Simulation summary

Within hybrid DFT (HSE06), Hg substituting for Zn (site 4 of 7) in CdZn7S8 (Pm) (1 in 14) is found to have a computed widest gap in the density of states around EF of 2.810 eV and a computed E_LUMO − E_HOMO of 2.810 eV.
A neutral antimony-on-silver antisite defect (Sb_{Ag}) in Ag3Rb2FrSb2 (R-3m) (32 atoms per supercell) was studied in hybrid DFT (HSE06) (remark: doubtful: the moment doesn't fit the electron count, so bands are partly filled on this k-mesh), where its computed widest gap in the density of states around EF equals 0.682 eV, its computed E_LUMO − E_HOMO equals 0.000 eV, its total spin moment ms of the cell equals 1 μB and its maximum spin magnetic moment on a single atom equals 0.345 μB.
Within hybrid DFT (HSE06), Al4InPAs4 (R3m) is found to have a computed widest gap in the density of states around EF of 1.502 eV and a computed E_LUMO − E_HOMO of 1.502 eV.
A neutral bismuth-on-lanthanum antisite defect (Bi_{La}) in BiLa2SbTe2 (P-4m2) (24 atoms per supercell) was studied in r2SCAN0, where its computed widest gap in the density of states around EF equals 0.296 eV and its computed E_LUMO − E_HOMO equals 0.296 eV.
Al2GaIn3Sb6 (P2) was studied in hybrid DFT (HSE06), where its computed widest gap in the density of states around EF equals 0.893 eV and its computed E_LUMO − E_HOMO equals 0.893 eV.
A neutral missing potassium atom (V_{K}) (10-fold site) in K2As3 (Fmmm) (30 atoms per supercell) was studied in hybrid DFT (HSE06), where its computed widest gap in the density of states around EF equals 0.797 eV and its computed E_LUMO − E_HOMO equals 0.000 eV.
A neutral S vacancy (site 3 of 6) in Cd5Zn2S6Se (R3m) (42-atom cell) was studied in HISS, where its computed widest gap in the density of states around EF equals 2.428 eV and its computed E_LUMO − E_HOMO equals 2.428 eV.
Within GAM, a neutral Ga interstitial in Ga8Te3SeS4 (P1) (32-atom cell) is found to have a computed widest gap in the density of states around EF of 1.051 eV and a computed E_LUMO − E_HOMO of 0.000 eV.
Within hybrid DFT (HSE06), a neutral missing bromine atom (V_{Br}) in Ca2H3Br (P-3m1) (54 atoms per supercell) is found to have a computed widest gap in the density of states around EF of 1.135 eV, a computed E_LUMO − E_HOMO of 1.135 eV, a total spin moment ms of the cell of 1 μB and a maximum spin magnetic moment on a single atom of 0.015 μB.
Within DD-r2SCANH, palladium incorporated on the tantalum sublattice (Pd_{Ta}) in Ta2O5 (Cmmm) (dopant: Pd, 12.5%) is found to have a computed widest gap in the density of states around EF of 1.259 eV, a computed E_LUMO − E_HOMO of 1.136 eV, a total spin moment ms of the cell of 1 μB and a maximum spin magnetic moment on a single atom of 0.341 μB. Measurements on undoped Ta2O5 (phase not stated) find a band gap of 4.2 eV (300 K).
Within r2SCAN+rVV10, Sc2Se3 (C2/c) is found to have a computed widest gap in the density of states around EF of 0.906 eV and a computed E_LUMO − E_HOMO of 0.906 eV. In the lab, Sc2Se3 (Fddd) shows a band gap of 2.13 eV.
Sulfur incorporated on the phosphorus sublattice (S_{P}) in CdGePAs (Cc) (1 in every 8 substituted) was studied in DFT (r2SCAN), where its computed widest gap in the density of states around EF equals 0.430 eV and its computed E_LUMO − E_HOMO equals 0.000 eV.
Within hybrid DFT (HSE06), a neutral missing fluorine atom (Va_{F}) in VMnMgP2O8F2 (P-1) (30 atoms per supercell) (remark: doubtful) is found to have a computed widest gap in the density of states around EF of 1.435 eV.
Within hybrid DFT (HSE06), lead incorporated on the indium sublattice (Pb_{In}) (site 2 of 2) in In2ScRbCl6 (R3) (1 in every 6 substituted) is found to have a computed widest gap in the density of states around EF of 2.254 eV, a computed E_LUMO − E_HOMO of 1.640 eV, a total spin moment ms of the cell of 1 μB and a maximum spin magnetic moment on a single atom of 0.390 μB.
Within hybrid DFT (HSE06), OsTl2PbO6 (R-3) is found to have a computed widest gap in the density of states around EF of 0.584 eV and a computed E_LUMO − E_HOMO of 0.584 eV.
Within HISS, TiSi7C8 (Cm) is found to have a computed widest gap in the density of states around EF of 2.893 eV and a computed E_LUMO − E_HOMO of 2.893 eV.